With rev-vdW-DF2 with HSE06 band edges, we obtain for Au replacing Al in Y3Al5O12 garnet (Wyckoff position 24d, 4 O neighbors, mean distance 1.77 Å, chemical potentials referenced to the elemental phases (Δμ_i = 0)) (remark: not checked against measurements) a formation energy with the Fermi level at midgap of 9.93 eV and a most stable charge state with the Fermi level at midgap of -1 e.
With r2SCAN meta-GGA, we obtain for an O atom (bonded to 3 In and 1 Zn; 2.69 Å from the defect) at an O vacancy holding two H (charge +2; as one H on metal and a hydroxyl; the missing O was bonded to 4 In; nearest metals In at 2.2 Å, In at 2.2 Å, In at 2.5 Å, Zn at 3.0 Å and In at 3.1 Å) in amorphous In-Ga-Zn oxide (In:Ga:Zn = 2:1:3) (remark: such values missed their lab check; a learned potential made the glass; includes a lasting rearrangement of the glass) a C_Q(¹⁷O) of -1.79 MHz and an asymmetry parameter η of the electric field gradient tensor of 0.79.
Calculations on the reaction W-O + H2S → W-SH + H-O of one molecule with one W-O bond in WO3 (amorphous) (for one 1.94 Å W–O bond chosen for its low-energy transition state, attacked W coordinated by 5 O, leaving O by 2 W, W–O–W angle 105°) with rev-vdW-DF2 on r2SCAN+rVV10 geometries (remark: not checked against measurements; a learned potential made the glass; other bonds change too; its cells are open ones, with large voids; the search is unsure in glasses with a metal; counted from a lower form of the glass) yield a pre-reaction complex (PRC) formation energy from the free gas molecule and the empty glass host of -0.86 eV.
Calculations on the surface reaction CH3OH_ads → CH3_ads + OH_ads on Mo(321) with a Cl precoverage of 7.2 × 10¹⁴ atoms/cm² (surface cell area 1.11 nm²) with RPBE//rev-vdW-DF2 (remark: not checked against measurements) yield a reaction energy with each species adsorbed separately of -1.26 eV.
With r2SCAN ΔSCF, we obtain for N on O's site next to a vacancy of O in rhombohedral LaAlO3 [R-3c] (charge +3, atom: N with 1 O at 1.64 Å, 2 Al at 1.87 to 2.21 Å and 4 La at 2.61 to 3.00 Å, part of the defect) (remark: such values missed their lab check) a N 1s XPS chemical shift vs. N on the O site (q = -1) of 3.82 eV, an initial-state component of the N 1s XPS chemical shift, referenced to nitrogen substituting for oxygen in the -1 charge state of 3.68 eV and a final-state screening term in ΔE_B(N 1s) relative to N_O(q = -1) of 0.14 eV.
Calculations on an Al atom (in C4H10AlO; bonded to O and C, and to 2 N of the surface) of the adsorbed product of the step N-H* + AlMe2(OiPr) → N-AlMe(OiPr)* + CH4 on NH-terminated TiN(111) (1 ML of NH on the sites of the next N layer) (adsorbate coverage of 1.08 per nm²) with PBEsol ΔSCF on r2SCAN+rVV10 geometries (remark: not checked against measurements; an idealized termination; the product may have lower forms; the hole is probably overscreened in this small cell) yield a core-level Al 2p3/2 binding-energy shift (relative to Al bonded to O and 2 C in gaseous AlMe2(OiPr), after adding the adsorbate-free surface's work function) of -3.60 eV.
With HSE06 hybrid DFT, we obtain for the Mg–Si complex (Mg_{Si}–Si_{N}) in β-trisilicon tetranitride [P63/m, No. 176] (N site surrounded by 3 Si atoms averaging 1.74 Å away, m_tot(q = -2) = 1 μB, m_tot(q = -3) = 0 μB) (remark: the pair isn't bound at some charges) a trap level E_t − E_v (2−/3−) of 4.27 eV and a trap depth E_c − E_t (2−/3−) of 1.49 eV.
With ωB97M-V/SMD//B3LYP-D4, we obtain for the aqueous cleavage of the Ga-N bond of GaF2(H2O)-NHGa(OH)2(H2O) (a cluster model of GaN) by F⁻ (3 further explicit waters, etchant at 1 mol/L, a path on which the metal first binds the new group) (remark: this method missed its lab check; includes the metal's uptake of water; the metal may hold too few waters; forms with a further bridge, which can be much lower, were left out) an electronic energy of the reactant complex relative to the isolated reactants of -100.5 kJ mol⁻¹, an electronic energy ΔE of the first TS (formation of the gallium-fluorine bond) with the isolated reactants as zero of -73.7 kJ mol⁻¹, an electronic energy of the uncleaved intermediate with a new non-water group attached to the metal, relative to the sum of the isolated reactant energies of -112.0 kJ mol⁻¹, a ΔE_elec of the Ga–N bond-breaking transition state TS2 vs. separated reactants of -39.1 kJ mol⁻¹ and a ΔE_el(separated reactants → product complex) of -109.3 kJ mol⁻¹.
With r2SCAN+rVV10, we obtain for an α-In2Se3-type monolayer of AlInS2Se (S-Al-Se-In-S from the bottom) (the polar form is the one with its fourfold metal below, uniform polarization reversal at fixed lattice, starting with the fourfold metal below and sixfold above, s is the path length over all atoms) (remark: not checked against measurements) a relative energy at s = 0.36 Å of 9.5 meV per 5-atom cell, a relative energy at s = 0.72 Å of 32.1 meV per 5-atom cell, a relative energy at s = 1.09 Å of 59.3 meV per 5-atom cell, a relative energy at s = 1.45 Å of 81.9 meV per 5-atom cell, a relative energy at s = 1.81 Å of 92.9 meV per 5-atom cell and a relative energy at s = 2.19 Å of 94.3 meV per 5-atom cell.
With DFT (PBEsol), we obtain for the band of the antisymmetric C-H stretch of CH3 bonded to O (4 modes per cell) at the reacting site after the step Si-H* + SiPh(OMe)3 → Si-SiPh(OMe)2* + MeOH on H-saturated Si(100)-2×1 (two H per dimer, one on each Si) (cell area 1.2 nm²) (remark: the product may have lower forms) an intensity-weighted centroid of the harmonic frequencies of 2987 cm^-1.
With DD-PBE0 on HSE06 geometries, we obtain for the B–S complex (B_{Ge}–S_{Ge}) in germanium (experimental lattice parameters, q = 0, S = 1/2, approximately Cs symmetry) a total boron spin population of 0.02 electrons, a total germanium spin population of 0.88 electrons and a total sulfur spin population of 0.11 electrons.
Calculations on Si on La's site next to Si on La's site in hexagonal La2O3 [P-3m1] (charge 0, C1 but nearly Cs symmetry, local vibrational mode: the 5th highest of 6, mainly a stretch of O-Si) with r2SCAN meta-GGA (remark: its lab check passed, but had no case like this) yield a wave number within the harmonic approximation of 691 cm^-1, a harmonic LVM frequency (²⁸Si → ³⁰Si at both defect Si atoms) of 683 cm^-1 and a harmonic vibrational frequency with ¹⁸O substituted for ¹⁶O at an O site 1.72 Å from the defect Si atom of 668 cm^-1.
Calculations on a free-standing (110) film of 9 cation layers cut from rock salt (Fm-3m) GaN (bare) with PBEsol on r2SCAN+rVV10 geometries (remark: not checked against measurements) yield an E_parent − E_wurtzite, wurtzite being P63mc of 873.2 meV per cation.
Calculations on an O atom (bonded to 2 In and 1 Zn; to 3 In and 1 Zn without the defect; 3.29 Å from the defect) at an O vacancy (charge 0; the missing O was bonded to 4 In; nearest metals In at 2.0 Å, In at 2.1 Å, In at 2.2 Å, In at 2.6 Å and Ga at 3.5 Å) in amorphous In-Ga-Zn-O (In:Ga:Zn = 3:1:2) with LAK on r2SCAN geometries (remark: such values missed their lab check; a learned potential made the glass; includes a lasting rearrangement of the glass; the sign means little, as η is near 1) yield a C_Q(¹⁷O) of 1.18 MHz.
Calculations on a bilayer of boron phosphide on MoSSe (Se-Mo-S from the bottom) sliding from AbA Bc to AbA Ca stacking (stacking sequence read from the bottom up, capital letters denote anions, lattice-matched by strain) with optB86b-vdW (remark: not checked against measurements; only one of the two stackings is stable, so it can't switch) yield a change in the electrostatic potential step (top vacuum minus bottom vacuum) of -4.9 mV and a switchable 2D sheet polarization (half the size of the change in dipole per area normal to the plane) of 0.022 pC/m.
Calculations on an N atom (in a molecule with no bond to the surface; bonded to 2 H and C; accepting an H bond from O, donating 2 H bonds to O) of intact adsorbed tBuNH2 on OH-terminated amorphous SiO2 (4.1 OH nm⁻²) (adsorbate coverage of 0.69 per nm²) with HSE06 ΔSCF on r2SCAN+rVV10 geometries (remark: its lab check passed, but had no case like this; one small patch, and a learned potential made the glass; the surface is metastable, as it has a lower form; at best metastable, as a reacted form is lower) yield a N 1s binding energy (referenced to the vacuum level of the adsorbate-free surface, calibrated to one measured line) of 404.84 eV.
With HISS, we obtain for Co replacing B in c-boron nitride (spin magnetic moments of 2 and 3 μB in charge states 0 and -1, respectively) (remark: from an extrapolated curve; such barriers missed their lab check, and real ones can be far lower) a ΔE_b for hole capture, q = -1 (classical, from potential energy curves along the configuration coordinate) of 1.49 eV.
With r2SCAN meta-GGA, we obtain for a Ga atom (bonded to 4 O; 3.32 Å from the defect) at interstitial H (charge +1; as a hydroxyl; nearest metals Ga at 2.4 Å, Zn at 2.6 Å, Ga at 2.7 Å, Ga at 3.3 Å and In at 3.4 Å) in amorphous In-Ga-Zn-O (In:Ga:Zn = 1:2:1) (remark: such values missed their lab check; a learned potential made the glass; the sign means little, as η is near 1) a C_Q(⁷¹Ga) of -11.4 MHz and an asymmetry parameter η of the electric field gradient tensor of 0.98.
Calculations on a Zn atom (bonded to 4 O; 3.47 Å from the defect) at an O vacancy holding one H (charge +1; as H on metal; the missing O was bonded to 1 Ga and 3 Zn; nearest metals Zn at 1.9 Å, Ga at 2.0 Å, Zn at 2.0 Å, Zn at 2.4 Å and Zn at 3.1 Å) in amorphous gallium zinc oxide with an atomic Ga:Zn ratio of 1:5 with HSE06 on r2SCAN geometries (remark: such values missed their lab check; a learned potential made the glass; the sign means little, as η is near 1) yield a ⁶⁷Zn C_Q of -31.4 MHz.
Calculations on Y on Zr's site in ZrSiO4 [I41/amd] (charge -1, atom: Si with 4 O at 1.61 to 1.63 Å, 3.0 Å from the defect) with HSE06 ΔSCF on r2SCAN geometries (remark: such values missed their lab check; the frozen core may make Si's shifts 10 to 20% too large) yield a ΔE_B(Si 2p) relative to the perfect crystal of -0.44 eV.
Calculations on a hydroxyl's O at interstitial H (charge -1; with two electrons trapped on metals) in amorphous In-Ga-Zn-O (In:Ga:Zn = 1:1:4) with LAK ΔSCF on r2SCAN geometries (remark: a learned potential made the glass; without the cell's charged background, about 0.2 eV higher per unit of positive charge; most sites may ionize in a larger cell; some sites aren't minima in HSE06; some sites include a lasting rearrangement of the glass; most sites are probably less stable than at charge +1) yield an O 1s XPS binding-energy shift from the element's mean in the defect-free film (26-site average) of 1.16 eV, a lowest of 26 site-resolved oxygen 1s binding-energy shifts, with the oxygen mean in the defect-free film taken as zero of 0.35 eV, a ΔBE(O 1s) relative to the O mean in the defect-free film (max of 26 sites) of 2.43 eV, a ΔBE(O 1s) vs. the defect-free film's O mean, avg. of the 5 sites bonded to 1 Ga + 2 Zn of 1.46 eV, a ΔBE(O 1s) vs. the defect-free film's O mean, avg. of the 3 sites bonded to 1 In + 1 Zn of 0.76 eV and a ΔBE(O 1s) vs. the defect-free film's O mean, avg. of the 4 sites bonded to 1 In + 2 Zn of 0.81 eV.
Calculations on the reaction Al(C2H5)2* + RuF5* → Al(C2H5)2F* + RuF4* on Al/Ru-terminated RuAl(110) with optB88-vdW//rev-vdW-DF2 (remark: the same calculation in rev-vdW-DF2 missed its lab check; a lower minimum lies just before the saddle; no saddle was found on the path; further bonds break past the saddle; the top lies below the separated reactants or products) yield an E_max(proposed path) − ΣE(separately adsorbed reactants) of -0.30 eV.
With HISS, we obtain for V_O in a-In-Sc-O (In:Sc = 5:1) (remark: a learned potential made the glass; leaves out levels buried in the valence band) a σ(occupied KS defect level) over sites, q = 0 of 0.28 eV.
With DD-r2SCAN + one-dimensional multiphonon theory with HSE06 coupling, we obtain for Ti on Si's site in Si2N2O [Cmc21] (net spin 1 μB at charge -1 and 2 μB at charge -2) (remark: one charge is never the lowest (negative U); depends on where the coupling is taken; such values missed their lab check badly, and real capture can be far faster) a direct MPE electron capture cross section at 300 K (initial charge -1) of 2.6e-22 cm².